Computed values

crystal & space group & case & experimental value & functional & result \\
\hline
europium dicarbide & C2/c, monoclinic & - & - & DFT-PBEsol & cell length a 6.587 Å; b lattice parameter 4.187 Å; length of lattice vector c 7.038 Å; mass density 6.235 g cm⁻³; average nearest-neighbor distance 1.697 Å; angle between the a and c axes of the conventional cell 105.0 degrees \\
C₇H₈S & P2₁, monoclinic & +1.2% (010) biaxial strain & - & r2SCAN+D3(BJ) & cell length a 5.551 Å; b lattice parameter 4.757 Å; length of lattice vector c 12.60 Å; mass density 1.248 g cm⁻³; average nearest-neighbor distance 1.137 Å; shortest H–neighbor distance in the first coordination shell 1.082 Å \\
FeCo₃Au₃ & Cm, monoclinic & - & - & DFT-PBEsol & cell length a 11.18 Å; b lattice parameter 2.742 Å; length of lattice vector c 6.596 Å; mass density 14.40 g cm⁻³; average nearest-neighbor distance 2.489 Å; angle between the a and c axes of the conventional cell 110.1 degrees \\
Pd₂AuAgSn₄ & P3̄m1, trigonal & +1% strain applied along the [0001] axis & - & DFT-r2SCAN & cell length a 4.168 Å; length of lattice vector c 11.43 Å; mass density 9.587 g cm⁻³; average nearest-neighbor distance 2.766 Å; shortest Sn–neighbor distance in the first coordination shell 2.729 Å; longest center-to-vertex distance in the Sn coordination polyhedron 2.871 Å \\
In4AlN3As2 & Cm & +1% uniaxial strain along [010] & - & DFT-r2SCAN & cell length a 12.40 Å; b lattice parameter 3.754 Å; length of lattice vector c 9.360 Å; mass density 6.070 g cm⁻³; average nearest-neighbor distance 2.175 Å; shortest Al–neighbor distance in the first coordination shell 1.873 Å \\
Cd3Zn2S4Se & Imm2 & - & - & DFT-r2SCAN & cell length a 3.765 Å; b lattice parameter 5.407 Å; length of lattice vector c 18.99 Å; mass density 5.801 g cm⁻³; average nearest-neighbor distance 2.613 Å \\
WRu₂Ni₃Al₄ & P4mm, tetragonal & +2% strain applied along the [110] axis & - & DFT-r2SCAN & cell length a 2.962 Å; length of lattice vector c 14.62 Å; mass density 8.675 g cm⁻³; average nearest-neighbor distance 2.512 Å; shortest Ni–neighbor distance in the first coordination shell 2.462 Å; longest center-to-vertex distance in the Ni coordination polyhedron 2.962 Å \\
laitakarite (Bi₄Se₃) & R3̄m, rhombohedral & - & a = 4.27, c = 40 Å (hexagonal axes, R-3m, single crystal, X-ray diffraction) & r2SCAN+D3(BJ) & cell length a 4.268 Å; length of lattice vector c 40.78 Å; mass density 8.306 g cm⁻³; average nearest-neighbor distance 2.946 Å; shortest Bi–neighbor distance in the first coordination shell 2.884 Å; longest center-to-vertex distance in the Bi coordination polyhedron 3.084 Å \\
RbIn₂TiCl₆ & R3, rhombohedral & - & - & DFT-PBEsol & cell length a 7.499 Å; length of lattice vector c 18.74 Å; mass density 3.143 g cm⁻³; average nearest-neighbor distance 2.613 Å; shortest In–neighbor distance in the first coordination shell 3.049 Å; longest center-to-vertex distance in the In coordination polyhedron 3.187 Å \\
TiMoNiAl₅ & Pmm2, orthorhombic & - & - & DFT-r2SCAN & cell length a 3.634 Å; b lattice parameter 3.817 Å; length of lattice vector c 8.386 Å; mass density 4.817 g cm⁻³; average nearest-neighbor distance 2.637 Å \\
Nb2RuCo3 & R-3m & +1.5% biaxial strain in the (0001) plane & - & DFT-r2SCAN & cell length a 4.839 Å; length of lattice vector c 11.88 Å; mass density 9.586 g cm⁻³; average nearest-neighbor distance 2.557 Å; shortest Nb–neighbor distance in the first coordination shell 2.829 Å; longest center-to-vertex distance in the Nb coordination polyhedron 2.978 Å \\
tritin tetroxide & P2₁/c, monoclinic & +1.5% (100) biaxial strain & - & r2SCAN+rVV10 & cell length a 8.051 Å; b lattice parameter 4.919 Å; length of lattice vector c 5.848 Å; mass density 6.047 g cm⁻³; average nearest-neighbor distance 2.077 Å; shortest Sn–neighbor distance in the first coordination shell 2.070 Å \\